formula; case; functional; remark; CBM depth below vacuum [eV]
S5Se3Sn4; two-dimensional structure, uniaxial strain εyy = -1%, y in-plane and ⊥ shortest lattice vector; PW91; doubtful; 5.12
BiS3Sb; two-dimensional structure, biaxial strain ε∥ = -0.8%; optB88-vdW; doubtful; 5.51
BrClGe4P2; two-dimensional structure, uniaxial strain εyy = +1.5%, y in-plane and ⊥ shortest lattice vector; r²SCAN; doubtful; 4.19
Bi2InSbTe6; two-dimensional structure; PBEsol+D3(BJ); doubtful; 4.97
Ga2SSe; two-dimensional structure; PBE; doubtful; 4.10
GeS3Se3Sn2; two-dimensional structure; MS2; doubtful; 5.42
BiSb3Se6; two-dimensional structure; HSE06@PBE; -; 4.83
BrNZn2; two-dimensional structure, biaxial strain ε∥ = +2%; HSE06@PBE; doubtful; 3.64
BiSbTe3; sheet; r2SCAN+D3(BJ); -; 4.38
Ge2SbAlS5; sheet; RPBE; doubtful; 4.01
NiO8F2; sheet; PBE; -; 7.00
MoSe4W; two-dimensional structure, uniaxial Δa/a0 = +1.5%, with a the shortest lattice vector; PBEsol; -; 3.75
Bi3SbSe6; two-dimensional structure; PBEsol; -; 5.10
I2SSb2Se; two-dimensional structure, biaxial strain ε∥ = -1.5%; PBE+D3(BJ); -; 4.31
In8SSe3Te4; two-dimensional structure; PBE; doubtful; 4.30
Al2ClN; two-dimensional structure, biaxial strain ε∥ = +0.75%; PBEsol; -; 2.97
PbS2Se2Sn3; two-dimensional structure; PBE0@PBE; doubtful; 2.77
BiSbSTe2; sheet, +1% biaxial strain in its plane; revPBE; -; 4.48
Sb2SnTe4; two-dimensional structure; LDA; -; 4.44
nickel dichloride; two-dimensional structure, biaxial strain ε∥ = +1.2%; PBEsol; -; 5.42
GeSSe; two-dimensional structure; HSE03; -; 5.58
hafnium disulphide; two-dimensional structure, uniaxial Δa/a0 = +2%, with a the shortest lattice vector; HSEsol; -; 4.93
CdCl4Zn; two-dimensional structure; HSE06; -; 3.35
GeSc2Se2Te2; two-dimensional structure; rev-vdW-DF2; doubtful; 5.25
MoSe8W3; two-dimensional structure; PW91; -; 3.75
bismuthyl iodide; two-dimensional structure, uniaxial Δa/a0 = +3%, with a the shortest lattice vector; RPBE; -; 4.54
GeSe; sheet; PBEsol+SOC; -; 3.46
GaLiSSe; two-dimensional structure, with the lattice vectors of InGaSSe; LDA; doubtful; 5.99
PtTe2; sheet; revPBE; -; 3.77
AlCuI4; two-dimensional structure; PBE; -; 4.21
As4S3Se3; sheet; PBE+D3; doubtful; 4.33
MoTe4W; two-dimensional structure; rev-vdW-DF2; -; 3.60